We ran LAK on r²SCAN geometries on an O atom (bonded to 2 In and 1 Ga at 1.90 to 2.17 Å) in InGaZnO$_4$ in the amorphous state (quenched structure 1, no defects) (remark: such values missed their lab check; a learned potential made the glass) and found that its ¹⁷O NMR quadrupolar coupling parameter C_Q is 4.94 MHz.